First-principles data

gaseous In2(C2H7N2)2(Me)4 (C2H7N2 has SMILES CN(C)[NH-]), from the crystal with space group P-1, 1 formula unit per primitive cell, hypothetical packing copied from the Ga analogue
functional: rev-vdW-DF2
magnitude of the molecular dipole: 0.00 D
lowest harmonic frequency: 14 cm⁻¹
mean bond length ⟨d(In–C)⟩: 2.173 angstrom
mean bond length ⟨d(In–N)⟩: 2.269 angstrom

gaseous SiEt2, name: diethylsilicon
functional: ωB97M-V without VV10//ωB97X-D3(BJ)
permanent dipole moment (PDM): 1.30 D

gaseous Ga(C5H11N)Cl3 (C5H11N has SMILES C1CCNCC1), from the crystal with space group P-1, 2 formula units per primitive cell
functional: rev-vdW-DF2
magnitude of the molecular dipole: 7.70 D
lowest harmonic frequency: 33 cm⁻¹
mean bond length ⟨d(Ga–Cl)⟩: 2.169 angstrom
mean bond length ⟨d(Ga–N)⟩: 2.057 angstrom

isolated neutral Be–Te atom pair, lowest electronic state found, positive if the Te end is positive
functional: scalar-relativistic r²SCAN
dipole moment with the atoms 0.125 Å apart: 3.02 D
dipole moment with the atoms 0.15 Å apart: -0.92 D
dipole moment with the atoms 0.2 Å apart: -0.47 D
dipole moment with the atoms 0.25 Å apart: -0.38 D
dipole moment with the atoms 0.3 Å apart: -0.53 D
dipole moment with the atoms 0.35 Å apart: -1.00 D

gaseous Ir(CH3)(CO)4
functional: ωB97X-D3(BJ)
electric dipole magnitude: 0.53 D

gaseous AlF3(CO)
functional: PBE0-D3(BJ)
dipole moment of the molecule, μ: 3.30 D
HOMO energy level: -11.13 eV
calculated E_gap (HOMO-LUMO): 8.29 eV
ZPVE: 40.0 kJ mol⁻¹
standard entropy S° at 298 K: 344 J/(mol K)
harmonic wavenumber of the most intense infrared absorption: 913 cm⁻¹

gaseous Mg(nacnac)2, nacnac: N,N'-dimethyl-2,4-pentanediiminato
functional: PBE0-D3(BJ)
dipole moment of the molecule, μ: 0.00 D
HOMO energy level: -5.10 eV
calculated E_gap (HOMO-LUMO): 4.64 eV
ZPVE: 1017.4 kJ mol⁻¹
standard entropy S° at 298 K: 654 J/(mol K)
harmonic wavenumber of the most intense infrared absorption: 1551 cm⁻¹

gaseous Hf(NMe2)4(AsH3)
functional: PBE0-D3(BJ)
dipole moment of the molecule, μ: 0.16 D
HOMO energy level: -5.81 eV
calculated E_gap (HOMO-LUMO): 5.42 eV
ZPVE: 913.6 kJ mol⁻¹
standard entropy S° at 298 K: 720 J/(mol K)
harmonic wavenumber of the most intense infrared absorption: 989 cm⁻¹